Pd<sub>5</sub>Sn (R32, No. 155)
functional: PET-MAD-S 1.6 (machine-learned potential)
elastic constant C44: 28.32 GPa
Poisson's ratio (Hill average): 0.382
longitudinal speed of sound in a polycrystal: 4.199 km/s
transverse speed of sound in a polycrystal: 1.836 km/s
elastic Debye temperature: 246.2 K

Ti<sub>2</sub>Mo<sub>5</sub>CrN<sub>8</sub> (P3m1, No. 156)
functional: PET-OMat-S (machine-learned potential)
elastic constant C44: 184.8 GPa
Poisson's ratio (Hill average): 0.251

BaGa4O7 (P63/m)
functional: MACE-MPA-0 (machine-learned potential)
elastic constant C44: 55.91 GPa
Poisson's ratio (Hill average): 0.295
longitudinal speed of sound in a polycrystal: 6.118 km/s
transverse speed of sound in a polycrystal: 3.301 km/s
elastic Debye temperature: 462.7 K

Hf<sub>4</sub>IrAu (P4/mmm, No. 123)
functional: SevenNet-0 (machine-learned potential)
elastic constant C44: 18.36 GPa
Poisson's ratio (Hill average): 0.429
longitudinal speed of sound in a polycrystal: 3.232 km/s
transverse speed of sound in a polycrystal: 1.139 km/s
elastic Debye temperature: 142.6 K